the Ba5Ga(110) surface [P4/mmm] (5.8 Å film) was studied in r²SCAN, where its work function equals 2.3 eV. Within SevenNet-0 (machine-learned potential), SrNiSiN [P4/nmm] (remark: doubtful: it relaxed to a cell whose proportions differ from the given one's by over 8%) is found to have a bulk modulus of 97 GPa. Within PET-OMat-S (machine-learned potential), Fe_{Co} (6-fold site) in Co2Al5 [P63/mmc] (1 in 8) is found to have a substitution energy E_sub of 0.6 eV. MgAgCu2 [I-4m2] was studied in vdW-DF3-opt1, where its average DOS within approximately ±0.4 eV of the Fermi level equals 0.300 states/eV per atom. Y2C3N6 [C2/m] was studied in r²SCAN, where its lattice constant a equals 14.30 Å, its lattice parameter b equals 3.779 Å, its cell parameter along the c axis equals 5.220 Å and its conventional unit cell angle β equals 95.94 °. Within GGA-PBEsol, Bi_{As} in CaIn2As2O7 [R32] (1 in 6) is found to have a doped-site bond distance d_avg, averaged over the 3 nearest neighbours of 2.179 Å and an atomic volume change ΔΩ/Ω_0 of -3.130 %. Within HSE12s, the YZnRhGe2(100) surface [I-4m2] (8.0 Å film) (remark: doubtful: it includes the strain energy of another functional's geometry) is found to have a surface energy of 1.4 J/m2. CuAlTe2 (copper aluminum telluride) [Fdd2] was studied in r²SCAN, where its average electron effective mass equals 0.14 m0. the Ta3Pt4(110) surface [I4/mmm] (4.7 Å film) was studied in r²SCAN, where its mean nearest-neighbour distance equals 2.567 Å, its slab thickness d between the centres of the outermost atoms equals 2.445 Å and its smallest interatomic separation equals 2.553 Å. Within HSE, the Y3ZnGa3Ge2(10-10) surface [P-62m] (18.3 Å film) is found to have a work function of 3.0 eV. Neutral Ag_{Ca} in SrCaAgBi [F-43m] (32-atom cell, from the pure elements) was studied in vdW-DF3-opt1, where its formation energy E_f equals 1.9 eV. Within vdW-DF3-opt1, Cs2PdTeSe [Pmc21] is found to have an average electron effective mass of 0.69 m0.